DFT results

At the PET-OMat-S (machine-learned potential) level, Rh5PtNb2 (No. 123) (distant dopant pair) shows an E_int of the pair (< 0 for attraction) of 0.050 eV.
At the SevenNet-l3i5 (machine-learned potential) level, Pb4CuMg7 (No. 227) (distant dopant pair) shows an E_int of the pair (< 0 for attraction) of 0.265 eV.
At the DFT-r2SCAN level, Hf4Zn5GaAl6 (Cm) (far pair) (remark: doubtful) shows an E_int of the pair (< 0 for attraction) of 0.035 eV.
At the DFT-HSE06 level, Cu4Zn2Sn2SeS7 (Cm) (middle pair) (remark: doubtful: the reference from which the result counts may be unsound) shows an E_int of the pair (< 0 for attraction) of 0.005 eV.
At the DFT-r2SCAN level, Sc9Hf6As2N10 (Cm) (far pair) (remark: doubtful) shows an E_int of the pair (< 0 for attraction) of -0.582 eV.
At the CHGNet 0.3.0 (machine-learned potential) level, Ca2Na4Ge2ICl11 (No. 1) (small pair separation) shows an E_int of the pair (< 0 for attraction) of 0.021 eV.
According to DFT-PBEsol, Ga12Al4AsN13P2 (P3m1) (middle pair) (remark: doubtful: the reference from which the result counts may be unsound) has an E_int of the pair (< 0 for attraction) of -1.786 eV.
According to HSEsol, CdZn8Se9 (No. 8) (pair arrangement: intermediate) (remark: doubtful: it includes the strain energy of another functional's geometry) has an E_int of the pair (< 0 for attraction) of -0.052 eV.
According to r2SCAN+SOC, PbIn9Zr4Mg2 (No. 8) (pair arrangement: intermediate) (remark: doubtful: it includes the strain energy of another functional's geometry) has an E_int of the pair (< 0 for attraction) of -0.073 eV.
At the CAM-B3LYP level, Ni2Ac4Mg2O11N (No. 123) (pair arrangement: intermediate) (remark: doubtful: it includes the strain energy of another functional's geometry) shows an E_int of the pair (< 0 for attraction) of -0.489 eV.
At the WC level, Ga5NbSe9 (No. 1) (distant dopant pair) (remark: doubtful: it includes the strain energy of another functional's geometry) shows an E_int of the pair (< 0 for attraction) of -0.036 eV.
According to BEEF-vdW, Ca3Na6Ge3Se2Br16 (No. 1) (pair arrangement: intermediate) (remark: doubtful: it includes the strain energy of another functional's geometry) has an E_int of the pair (< 0 for attraction) of -1.523 eV.
According to DFT-HSE06, Mo7CuN8 (No. 156) (small pair separation) (remark: doubtful: it includes the strain energy of another functional's geometry) has an E_int of the pair (< 0 for attraction) of -0.505 eV.
At the vdW-DF-cx level, Sn3Ge6Si14P (No. 1) (distant dopant pair) (remark: doubtful: it includes the strain energy of another functional's geometry) shows an E_int of the pair (< 0 for attraction) of 0.592 eV.
According to DFT-r2SCAN, Pb12Mg3Te2S10Se3 (No. 1) (distant dopant pair) has an E_int of the pair (< 0 for attraction) of -0.015 eV.
According to GAM, Pt7CuBa4 (No. 35) (small pair separation) (remark: doubtful: it includes the strain energy of another functional's geometry) has an E_int of the pair (< 0 for attraction) of 0.092 eV.
According to DFT-PBEsol, Zr6NiSi5 (P-1) (far pair) (remark: doubtful) has an E_int of the pair (< 0 for attraction) of 0.111 eV.
According to DFT (LDA), BeSe8 (No. 1) (small pair separation) (remark: doubtful: it includes the strain energy of another functional's geometry) has an E_int of the pair (< 0 for attraction) of -0.269 eV.
According to DFT-r2SCAN, Sc7Mg7P2Se12 (No. 1) (distant dopant pair) (remark: doubtful: the reference from which the result counts may be unsound) has an E_int of the pair (< 0 for attraction) of 0.053 eV.
At the DFT-HSE06 level, Sr2Ca2La4In7Sn (Cm) (close pair) (remark: doubtful: it includes the strain energy of another functional's geometry) shows an E_int of the pair (< 0 for attraction) of 0.062 eV.
According to MS0, Ge3Bi12Si2Te19 (No. 157) (pair arrangement: intermediate) (remark: doubtful: it includes the strain energy of another functional's geometry) has an E_int of the pair (< 0 for attraction) of -0.562 eV.
At the r2SCAN+D3(BJ) level, Se18S8I (P1) (close pair) shows an E_int of the pair (< 0 for attraction) of -1.036 eV.
According to DFT-HSE06, Al12GeP7As2Sb2 (P1) (far pair) (remark: doubtful: it includes the strain energy of another functional's geometry) has an E_int of the pair (< 0 for attraction) of -0.070 eV.
At the TM level, Cu2As2ClF9 (No. 1) (small pair separation) (remark: not the ground state; doubtful: it includes the strain energy of another functional's geometry) shows an E_int of the pair (< 0 for attraction) of -0.362 eV.
According to DFT (LDA), Ga6In3As8Te (No. 160) (distant dopant pair) (remark: doubtful: it includes the strain energy of another functional's geometry) has an E_int of the pair (< 0 for attraction) of 0.175 eV.
At the DFT-PBEsol level, GaAl5GeBN8 (P1) (close pair) (remark: doubtful) shows an E_int of the pair (< 0 for attraction) of -0.641 eV.
At the PET-OMat-S (machine-learned potential) level, Au4Ca4ZrBa7 (No. 44) (distant dopant pair) shows an E_int of the pair (< 0 for attraction) of -0.054 eV.
At the DFT-PBEsol level, Sn6Ge14As (No. 8) (small pair separation) (remark: doubtful) shows an E_int of the pair (< 0 for attraction) of 0.184 eV.
At the OFR2 level, Ga2Li10SeS7 (No. 8) (small pair separation) (remark: doubtful: it includes the strain energy of another functional's geometry) shows an E_int of the pair (< 0 for attraction) of -0.027 eV.
At the DFT-HSE06 level, CdIn5Al6N12 (Amm2) (close pair) (remark: doubtful: it includes the strain energy of another functional's geometry) shows an E_int of the pair (< 0 for attraction) of 0.107 eV.
According to DFT-r2SCAN, Cd3K3OCl8 (No. 1) (small pair separation) (remark: doubtful: it includes the strain energy of another functional's geometry) has an E_int of the pair (< 0 for attraction) of 0.517 eV.
At the HSE12s level, Al11MgN8As4 (No. 156) (distant dopant pair) (remark: doubtful: it includes the strain energy of another functional's geometry) shows an E_int of the pair (< 0 for attraction) of -0.051 eV.